Calculated properties

With r²SCAN, we obtain for an O atom (bonded to 3 In; 3.32 Å from the defect) at interstitial H (charge -1; as H on metal; nearest metals Ga at 1.6 Å, In at 2.9 Å, Zn at 2.9 Å, In at 3.1 Å and Zn at 3.1 Å) in low-density amorphous structure of InGaZnO4 at 4.75 grams per cubic centimetre (remark: not checked against measurements; a learned potential made the glass; the structure isn't a minimum in HSE06; usually not the lowest form at this charge; includes a lasting rearrangement of the glass; without the cell's charged background, about 0.2 eV higher per unit of positive charge; with the core hole its sign may differ) an initial-state O 1s core-level binding energy shift relative to the O average in the defect-free film of -0.40 eV and an initial-state chemical shift of the O 1s XPS binding energy from the same atom's defect-free value of -0.10 eV.